{"formula": "SnGe5", "sg": "C2221", "case": "N substituting for Ge (site 2 of 4), 1 in 20", "xc": "DFT-PBEsol", "remark": "doubtful: it relaxed to a cell whose proportions differ from the given one's by over 8%", "substitution energy [eV]": 1.9}
{"formula": "Ti3SiCN", "sg": "P-3m1", "xc": "DFT-r2SCAN", "density of states within about 0.4 eV of the Fermi level [states/eV per atom]": 0.327}
{"formula": "InGa4As4Sb", "sg": "Cm", "case": "(010) surface, 4.1 Å film", "xc": "DFT-r2SCAN", "ionization energy [eV]": 5.3}
{"formula": "S2Se6Sn3Ta", "sg": "P2/m, no. 10", "xc": "DFT (LDA)", "density of states within about 0.4 eV of the Fermi level [states/eV per atom]": 0.236}